First-principles data

r²SCAN gives KSn2I4Br (space group Cmcm) an atomic volume of 46.3 Å³/atom. DD-r2SCANH with spin-orbit coupling gives Zn3Ge5Re4O6N10 (space group R3m) a DD-r²SCANH Eg(min. direct) − Eg(fundamental) of 0.12 eV. r²SCAN gives Ag2Ga (space group #189) a K0 of 97 GPa. r²SCAN gives Fe2Co3NiCuTe (space group #166) a K0 of 66 GPa.